4-fold vacancy next to a single Sn atom in polar HfO₂ (Δμ(O) = −3 eV) by r²SCAN (Freysoldt) -> trap depth of the first electron 2.62 eV, E_opt of the first trapped electron 4.05 eV, U_eff -0.406 eV, BE 0.185 eV